With HSE06, we obtain for O-vacancy defect near the interface of an amorphous Hf0.5Zr0.5O2 film on amorphous SiO2 (0.3 Å into the amorphous Hf0.5Zr0.5O2 from interface 1) (remark: one site in one model; shallow levels aren't counted; a lower structure may be missing) an energetically favored charge state with the Fermi level at the top of the valence band of amorphous Hf0.5Zr0.5O2 of 2 e and a charge state of lowest formation energy at the conduction band minimum of amorphous Hf0.5Zr0.5O2 of 0.00 e.